Calculated properties

RbTl₂TmCl₆ (R3̄)
functional: r2SCAN+rVV10
remark: 4f levels left out
computed band gap with spin-orbit coupling: 4.15 eV
computed least direct gap with spin-orbit coupling: 4.15 eV

CuMg₁₄AlO₁₆ (P4/mmm)
functional: GW (G₀W₀@r2SCAN)
computed band gap with spin-orbit coupling: 3.40 eV